First-principles data

Task: estimate the RPBE on r2SCAN geometries result for one impact of a neutral 25 eV Ar atom on bare W(110) (incident along the normal, aimed at a point 0.1 Å from the highest W atom, on a line that passes 0.10 Å from W at the top and 1.48 Å from W 2.1 Å below the top, slab at 0 K, at the moment of the greatest force on the projectile) (remark: not checked against measurements; one trajectory, not a mean).
Answer: potential energy U, with U = 0 for the slab at rest and the projectile infinitely far away 22.09 eV

Task: estimate the PBEsol on r2SCAN geometries result for one impact of a neutral 4 eV Xe atom on pristine Pt(111) (incident angle 45° (0° = normal), undeflected path 1.30 Å from one Pt and 0.93 Å from a second, both in the topmost layer, sample at 0 K, frame with the highest force on the projectile) (remark: not checked against measurements; one trajectory, not a mean).
Answer: potential energy U, with U = 0 for the slab at rest and the projectile infinitely far away 1.22 eV